Computed values

Calculations on tetragonal Nb₃Sr₄O₁₀ in I4/mmm with r2SCAN yield an absorptive part of the interband relative permittivity at 0.5 eV of 16, an absorptive part of the interband relative permittivity at 0.75 eV of 25, an absorptive part of the interband relative permittivity at 1 eV of 5.1, an absorptive part of the interband relative permittivity at 1.25 eV of 0.28, an absorptive part of the interband relative permittivity at 1.5 eV of 0.18 and an absorptive part of the interband relative permittivity at 2 eV of 0.09.
Calculations on tetragonal InNiPt₂ in I4/mmm with r2SCAN yield an absorptive part of the interband relative permittivity at 0.5 eV of 36, an absorptive part of the interband relative permittivity at 0.75 eV of 30, an absorptive part of the interband relative permittivity at 1 eV of 23, an absorptive part of the interband relative permittivity at 1.25 eV of 23, an absorptive part of the interband relative permittivity at 1.5 eV of 25 and an absorptive part of the interband relative permittivity at 2 eV of 22.
With r2SCAN, we obtain for tetragonal GaVSc₂N in P4/mmm an absorptive part of the interband relative permittivity at 0.5 eV of 12, an absorptive part of the interband relative permittivity at 0.75 eV of 22, an absorptive part of the interband relative permittivity at 1 eV of 26, an absorptive part of the interband relative permittivity at 1.25 eV of 20, an absorptive part of the interband relative permittivity at 1.5 eV of 13 and an absorptive part of the interband relative permittivity at 2 eV of 24.
Calculations on LaAu2Ge2 in I4/mmm with r2SCAN yield an absorptive part of the interband relative permittivity at 0.5 eV of 23, an absorptive part of the interband relative permittivity at 0.75 eV of 26, an absorptive part of the interband relative permittivity at 1 eV of 33, an absorptive part of the interband relative permittivity at 1.25 eV of 21, an absorptive part of the interband relative permittivity at 1.5 eV of 17 and an absorptive part of the interband relative permittivity at 2 eV of 18.
With r2SCAN, we obtain for Pd3Ag in Pm-3m an absorptive part of the interband relative permittivity at 3 eV of 9.7 and an absorptive part of the interband relative permittivity at 5 eV of 4.8.
With r2SCAN, we obtain for hexagonal SnAl₅Ca₄Sr in P6̄m2 an absorptive part of the interband relative permittivity at 3 eV of 12 and an absorptive part of the interband relative permittivity at 5 eV of 4.7.
Calculations on tetragonal Ni₁₂TaSi₃ in P4/mmm with r2SCAN yield an absorptive part of the interband relative permittivity at 0.5 eV of 25, an absorptive part of the interband relative permittivity at 0.75 eV of 45, an absorptive part of the interband relative permittivity at 1 eV of 54, an absorptive part of the interband relative permittivity at 1.25 eV of 55, an absorptive part of the interband relative permittivity at 1.5 eV of 52 and an absorptive part of the interband relative permittivity at 2 eV of 32.
With r2SCAN, we obtain for tetragonal AlGa₄Ni₅ in P4/mmm an absorptive part of the interband relative permittivity at 3 eV of 8.1 and an absorptive part of the interband relative permittivity at 5 eV of 7.2.
With r2SCAN, we obtain for Pb4ZrSb3O13 in R3m an absorptive part of the interband relative permittivity at 0.5 eV of 0.16, an absorptive part of the interband relative permittivity at 0.75 eV of 0.00, an absorptive part of the interband relative permittivity at 1 eV of 0.01, an absorptive part of the interband relative permittivity at 1.25 eV of 0.34, an absorptive part of the interband relative permittivity at 1.5 eV of 0.64 and an absorptive part of the interband relative permittivity at 2 eV of 0.57.
With r2SCAN, we obtain for tetragonal MnCu₂AgS₄ in I4̄2m an absorptive part of the interband relative permittivity at 0.5 eV of 48, an absorptive part of the interband relative permittivity at 0.75 eV of 21, an absorptive part of the interband relative permittivity at 1 eV of 9.9, an absorptive part of the interband relative permittivity at 1.25 eV of 5.3, an absorptive part of the interband relative permittivity at 1.5 eV of 2.8 and an absorptive part of the interband relative permittivity at 2 eV of 2.0.
Calculations on trigonal Ti₂GaSr₃O₉ in P3̄m1 with r2SCAN yield an absorptive part of the interband relative permittivity at 0.5 eV of 3.7, an absorptive part of the interband relative permittivity at 0.75 eV of 0.98, an absorptive part of the interband relative permittivity at 1 eV of 0.39, an absorptive part of the interband relative permittivity at 1.25 eV of 0.11, an absorptive part of the interband relative permittivity at 1.5 eV of 0.05 and an absorptive part of the interband relative permittivity at 2 eV of 0.16.
Calculations on orthorhombic Ga₄CuRhY₂ in Amm2 with r2SCAN yield an absorptive part of the interband relative permittivity at 0.5 eV of 49, an absorptive part of the interband relative permittivity at 0.75 eV of 33, an absorptive part of the interband relative permittivity at 1 eV of 26, an absorptive part of the interband relative permittivity at 1.25 eV of 30, an absorptive part of the interband relative permittivity at 1.5 eV of 23 and an absorptive part of the interband relative permittivity at 2 eV of 21.
Calculations on tetragonal AlAgV in P4/nmm with r2SCAN yield an absorptive part of the interband relative permittivity at 3 eV of 17 and an absorptive part of the interband relative permittivity at 5 eV of 11.
Calculations on monoclinic BiLa₄SbTe₂ in P2/m with r²SCAN+rVV10 yield an absorptive part of the interband relative permittivity at 0.5 eV of 1.6, an absorptive part of the interband relative permittivity at 0.75 eV of 0.54, an absorptive part of the interband relative permittivity at 1 eV of 0.31, an absorptive part of the interband relative permittivity at 1.25 eV of 0.46, an absorptive part of the interband relative permittivity at 1.5 eV of 1.3 and an absorptive part of the interband relative permittivity at 2 eV of 5.7.
With r2SCAN, we obtain for orthorhombic RhCo₂CaSi₂ in Imma an absorptive part of the interband relative permittivity at 0.5 eV of 32, an absorptive part of the interband relative permittivity at 0.75 eV of 30, an absorptive part of the interband relative permittivity at 1 eV of 23, an absorptive part of the interband relative permittivity at 1.25 eV of 22, an absorptive part of the interband relative permittivity at 1.5 eV of 20 and an absorptive part of the interband relative permittivity at 2 eV of 17.
Calculations on hexagonal Au₆Sr₂Si₃ in P6̄2m with r2SCAN yield an absorptive part of the interband relative permittivity at 0.5 eV of 44, an absorptive part of the interband relative permittivity at 0.75 eV of 36, an absorptive part of the interband relative permittivity at 1 eV of 37, an absorptive part of the interband relative permittivity at 1.25 eV of 25, an absorptive part of the interband relative permittivity at 1.5 eV of 20 and an absorptive part of the interband relative permittivity at 2 eV of 15.
Calculations on trigonal W₅Ta₄ in P3̄m1 with r2SCAN yield an absorptive part of the interband relative permittivity at 0.5 eV of 50, an absorptive part of the interband relative permittivity at 0.75 eV of 30, an absorptive part of the interband relative permittivity at 1 eV of 27, an absorptive part of the interband relative permittivity at 1.25 eV of 25, an absorptive part of the interband relative permittivity at 1.5 eV of 23 and an absorptive part of the interband relative permittivity at 2 eV of 22.
Calculations on cubic GaRhMnCr in F4̄3m with r2SCAN yield an absorptive part of the interband relative permittivity at 3 eV of 17 and an absorptive part of the interband relative permittivity at 5 eV of 8.7.
Calculations on YCoNiB2 in I-4m2 with r2SCAN yield an absorptive part of the interband relative permittivity at 3 eV of 12 and an absorptive part of the interband relative permittivity at 5 eV of 8.8.
With r2SCAN, we obtain for tetragonal ZnAu₂Pd in I4/mmm an absorptive part of the interband relative permittivity at 3 eV of 8.8 and an absorptive part of the interband relative permittivity at 5 eV of 5.3.
Calculations on LaScAu2 in P4/mmm with r2SCAN yield an absorptive part of the interband relative permittivity at 3 eV of 8.3 and an absorptive part of the interband relative permittivity at 5 eV of 7.5.
With r2SCAN, we obtain for La2Ir4Ga3Al in P-4m2 an absorptive part of the interband relative permittivity at 0.5 eV of 52, an absorptive part of the interband relative permittivity at 0.75 eV of 39, an absorptive part of the interband relative permittivity at 1 eV of 21, an absorptive part of the interband relative permittivity at 1.25 eV of 22, an absorptive part of the interband relative permittivity at 1.5 eV of 27 and an absorptive part of the interband relative permittivity at 2 eV of 23.
Calculations on La3Pd7As4 in C2/m with r2SCAN yield an absorptive part of the interband relative permittivity at 3 eV of 13 and an absorptive part of the interband relative permittivity at 5 eV of 7.7.
With r2SCAN, we obtain for cubic PtFe₂ in Fd3̄m an absorptive part of the interband relative permittivity at 0.5 eV of 52, an absorptive part of the interband relative permittivity at 0.75 eV of 20, an absorptive part of the interband relative permittivity at 1 eV of 21, an absorptive part of the interband relative permittivity at 1.25 eV of 22, an absorptive part of the interband relative permittivity at 1.5 eV of 24 and an absorptive part of the interband relative permittivity at 2 eV of 22.
With r2SCAN, we obtain for tetragonal GaMn₂V₂ in I4mm an absorptive part of the interband relative permittivity at 3 eV of 19 and an absorptive part of the interband relative permittivity at 5 eV of 9.2.
Calculations on orthorhombic V₂TaP in Cmcm with r2SCAN yield an absorptive part of the interband relative permittivity at 0.5 eV of 77, an absorptive part of the interband relative permittivity at 0.75 eV of 49, an absorptive part of the interband relative permittivity at 1 eV of 40, an absorptive part of the interband relative permittivity at 1.25 eV of 35, an absorptive part of the interband relative permittivity at 1.5 eV of 28 and an absorptive part of the interband relative permittivity at 2 eV of 24.
With r2SCAN, we obtain for trigonal SnPd₆Y₂ in P3̄m1 an absorptive part of the interband relative permittivity at 0.5 eV of 67, an absorptive part of the interband relative permittivity at 0.75 eV of 42, an absorptive part of the interband relative permittivity at 1 eV of 24, an absorptive part of the interband relative permittivity at 1.25 eV of 19, an absorptive part of the interband relative permittivity at 1.5 eV of 21 and an absorptive part of the interband relative permittivity at 2 eV of 21.
Calculations on SrIrCuGa in R3m with r2SCAN yield an absorptive part of the interband relative permittivity at 0.5 eV of 69, an absorptive part of the interband relative permittivity at 0.75 eV of 16, an absorptive part of the interband relative permittivity at 1 eV of 8.0, an absorptive part of the interband relative permittivity at 1.25 eV of 21, an absorptive part of the interband relative permittivity at 1.5 eV of 24 and an absorptive part of the interband relative permittivity at 2 eV of 10.
Calculations on SrLaPd4Si4 in P4/mmm with r2SCAN yield an absorptive part of the interband relative permittivity at 3 eV of 7.3 and an absorptive part of the interband relative permittivity at 5 eV of 7.1.
With r2SCAN, we obtain for hexagonal SnMnZr in P6₃/mmc an absorptive part of the interband relative permittivity at 0.5 eV of 32, an absorptive part of the interband relative permittivity at 0.75 eV of 32, an absorptive part of the interband relative permittivity at 1 eV of 28, an absorptive part of the interband relative permittivity at 1.25 eV of 21, an absorptive part of the interband relative permittivity at 1.5 eV of 19 and an absorptive part of the interband relative permittivity at 2 eV of 17.
With r2SCAN, we obtain for tetragonal CuMg₄Sc₅ in P4/mmm an absorptive part of the interband relative permittivity at 3 eV of 7.3 and an absorptive part of the interband relative permittivity at 5 eV of 7.5.
With r²SCAN+rVV10, we obtain for La2SiTe in P63/mmc an absorptive part of the interband relative permittivity at 3 eV of 9.0 and an absorptive part of the interband relative permittivity at 5 eV of 8.0.